{"formula": "ZnNiBaAs2", "sg": "I-4m2, tetragonal", "xc": "r2SCAN", "phonon-limited basal-plane resistivity at 300 K [uOhm cm]": 45.22, "phonon-limited resistivity along the c axis at 300 K [uOhm cm]": 108.2, "electron-phonon mass enhancement parameter λ": 0.766, "electron mean free path at 300 K [nm]": 3.043}
{"formula": "SrMgAg2Ga2", "sg": "P-3m1", "xc": "r2SCAN", "phonon-limited basal-plane resistivity at 300 K [uOhm cm]": 11.10, "phonon-limited resistivity along the c axis at 300 K [uOhm cm]": 84.95, "electron-phonon mass enhancement parameter λ": 0.427, "electron mean free path at 300 K [nm]": 9.597}
{"formula": "ScHf3N2S2", "sg": "P3m1", "xc": "r2SCAN", "phonon-limited basal-plane resistivity at 300 K [uOhm cm]": 31.58, "phonon-limited resistivity along the c axis at 300 K [uOhm cm]": 84.74, "electron-phonon mass enhancement parameter λ": 0.603, "electron mean free path at 300 K [nm]": 4.205}
{"formula": "AgMg5", "sg": "R32, rhombohedral", "xc": "r2SCAN", "phonon-limited basal-plane resistivity at 300 K [uOhm cm]": 5.973, "phonon-limited resistivity along the c axis at 300 K [uOhm cm]": 4.702, "electron-phonon mass enhancement parameter λ": 0.211, "electron mean free path at 300 K [nm]": 27.38}